Simulation summary

With r2SCAN, we obtain for near-interface C_O plus H in an a-SiO2/a-InGaZnO4 stack (z = 2.2 Å into amorphous InGaZnO4, with z = 0 at interface 2) (remark: one site in one model; one charge is only metastable; the glass itself may hold the carrier; includes a wider rearrangement of the stack; an unsure charge correction; the same calculation in HSE06 missed its lab check) a transition level above valence band of amorphous InGaZnO4 (+3/+2) of 2.30 eV. With HISS, we obtain for N_O near the a-Al2O3/a-InGaZnO4 interface (at a depth of 2.7 Å in amorphous InGaZnO4 from interface 2, with 1 Ga, 2 In and 1 Zn nearest neighbors) (remark: one site in one model; the glass itself may hold the carrier; the defect moves or rebonds away from this site; includes a wider rearrangement of the stack; not converged with the cell's size; an unsure charge correction; the same calculation in HSE06 missed its lab check) a transition level above valence band of amorphous InGaZnO4 (+4/-1) of 2.65 eV. Calculations on complex of one oxygen vacancy and 2 hydrogen atoms near the a-HfO2/a-InGaZnO4 interface (z = 2.0 Å into amorphous InGaZnO4, with z = 0 at interface 2) with TASK (remark: one site in one model; a metastable level in HSE06; the passivant doesn't stay bonded at the defect; the same calculation in HSE06 missed its lab check) yield a transition level above valence band of amorphous InGaZnO4 (+3/+2) of 1.33 eV.